Task: estimate the BLYP result for the (001) surface of CaFeGe2O6 (C2/c) (10.4 Å film).
Answer: E_vac − E_CBM 2.88 eV

Task: estimate the HISS result for the monoclinic Ga2AlBAs4 (010) surface (Cm) (slab thickness = 3.8 Å).
Answer: E_vac − E_CBM 3.58 eV

Task: estimate the LDA result for the orthorhombic YNbIr2Sb2 (010) surface (Pmn21) (slab thickness = 9.0 Å).
Answer: E_vac − E_CBM 3.27 eV

Q: What does HSE06 give for a sheet of InSiS3?
A: The E_vac − E_CBM is 4.02 eV.

Q: What does HISS give for the tetragonal Ga2PBi (110) surface (I-42d) (slab thickness = 4.2 Å)?
A: The E_vac − E_CBM is 3.41 eV.

Task: estimate the r2SCAN result for the monoclinic Pb2Ti3O8 (110) surface (C2/m) (slab thickness = 16.0 Å).
Answer: E_vac − E_CBM 3.08 eV

Q: What does r2SCAN give for the (010) surface of PbSn2Te3 (Immm) (12.7 Å film)?
A: The E_vac − E_CBM is 3.43 eV.

Task: estimate the mTASK result for a sheet of Bi2O2BrI (P4mm) (1 layer) (remark: doubtful).
Answer: E_vac − E_CBM 4.03 eV